Computed values

Calculations on interstitial H (3.8 Å into the electrode from the electrode's outer plane; nearest its centre are H at 0.0 Å, Pt at 1.8 Å and Pt at 1.8 Å) in a stack of m-HfO$_{2}$(010) clad between Pt(111) electrode layers with PBEsol on r2SCAN geometries (remark: atoms' shifts narrowly missed their lab check; one small model of the interface; a lower structure may be missing) yield an initial-state contribution to the defect-induced Pt 4f binding-energy shift ΔE$_{B}$, averaged over 2 atoms at a distance of 1.8 Å from the defect center of -0.05 eV, an initial-state contribution to the defect-induced Pt 4f binding-energy shift ΔE$_{B}$, averaged over 2 atoms at a distance of 1.9 Å from the defect center of -0.05 eV, an initial-state contribution to the defect-induced Pt 4f binding-energy shift ΔE$_{B}$, averaged over 3 atoms at a distance of 3.1 Å from the defect center of -0.04 eV, an initial-state contribution to the defect-induced Pt 4f binding-energy shift ΔE$_{B}$, averaged over 4 atoms at a distance of 3.2 Å from the defect center of -0.02 eV, an initial-state contribution to the defect-induced Pt 4f binding-energy shift ΔE$_{B}$, averaged over 3 atoms at a distance of 3.4 Å from the defect center of -0.02 eV and an initial-state contribution to the defect-induced Pt 4f binding-energy shift ΔE$_{B}$, averaged over 2 atoms at a distance of 3.5 Å from the defect center of -0.04 eV.